Computed values

r2SCAN+rVV10 gives HBr/Si(111)-(2×2) (adatoms plus rest atoms) at 5.9 HBr nm⁻², from the clean surface (lateral cell area of 1.53 nm²) (remark: a rebuilt layer, which a real surface needn't reach; from a provisional projection) a mean Br-Si ICOHP (added Br bonded to 1 Si) of -6.23 eV and a mean Br-Si bond order ICOBI (added Br bonded to 1 Si) of 0.91.